Computed values

Compound & Theory & Favoured charge state q for E_F in the middle of the gap [e] \\
\hline
an adatom of H on free-standing monolayer MoS2 (2H) under 4% biaxial tension & r2SCAN+rVV10 & 1 \\